Computed values

formula  system  theory  remark  surface segregation energy from a substitutional site in bulk W, solute at its most stable site on either fracture surface (negative if bound) [eV]
Sn segregated at the Σ5 (210)[001] symmetric tilt grain boundary in bcc W  areal solute density 1/0.90 nm⁻²  r2SCAN  not checked against measurements  -4.16